Compound  Symmetry  System  Theory  Result
SrInAsO  P63mc  electrons  r2SCAN+SOC  largest ratio of power factor to scattering time at 300 K 1.7 ×10¹⁰ W/(m K² s); largest ratio of power factor to scattering time at 600 K 5.9 ×10¹⁰ W/(m K² s); largest ratio of power factor to scattering time at 900 K 12 ×10¹⁰ W/(m K² s)
LaRu2PN  Cmcm  -  r2SCAN  (1/ρ)(dρ/dT) at 300 K 0.38 % per K; electrical resistivity at 77 K 10 μΩ cm; lowest 8 nm nanowire resistivity among the three axes at 300 K 64 μΩ cm; current-weighted carrier mean free path ℓ (300 K) 2.4 nm; transport relaxation time τtr (Drude model, 300 K) 5.2 fs; electronic thermal conductivity LσT at 300 K (Wiedemann–Franz) 11 W m⁻¹ K⁻¹